DFT results

ordered Sc₀.₅Al₀.₅N (space group #8), Fe_Al, +1.5% biaxial strain in the (101̄0) plane (cubic {211}), 1 in 9 substituted by mBJ -> calculated maximum bandgap in the neighbourhood of the Fermi energy 2.057 eV, calculated HOMO-LUMO energy gap ΔEHL 2.057 eV
MgZn4S5 (space group I-4), (100) surface, 8.6 Å film by PBEsol+D3 -> calculated energy gap 1.78 eV